Q: What does r2SCAN give for the (11-20) surface of Ti3S4 (P63/m) (ending in half a plane of S over Ti)?
A: The work function is 4.51 eV.

Q: What does r2SCAN give for the orthorhombic Ti$_4$Zn$_3$Ga(010) surface (Pmmm) (top layer Ti$_2$ZnGa, then Ti$_2$Zn$_2$)?
A: The work function is 4.03 eV.

Task: estimate the r2SCAN result for the orthorhombic Sr$_2$Pd$_2$Ge(111) surface (Fdd2) (top layer Sr, then Ge).
Answer: work function 2.20 eV

Q: What does r2SCAN give for a TmNi₄Cd(111) slab (F-43m, cubic) (terminated by a half-occupied layer of Cd over Ni)?
A: The work function is 4.04 eV.

Task: estimate the r2SCAN result for the (0001) surface of 3R-AgNiO2 (R-3m) (ending in Ag over O).
Answer: work function 5.01 eV

Q: What does r2SCAN give for the (010) surface of Sc2Rh2Ga3 (C2/m) (ending in Sc2Rh2Ga3 over Sc2Rh2Ga3)?
A: The work function is 4.26 eV.

Task: estimate the r2SCAN result for the orthorhombic CaNiIn$_4$(112) surface (Cmcm) (top layer In, then Ni).
Answer: work function 3.92 eV

Q: What does r2SCAN give for the hexagonal LaAg$_3$Al$_2$(11$\bar{2}$1) surface (P6/mmm) (top layer Ag, then LaAg$_2$Al$_2$)?
A: The work function is 3.70 eV.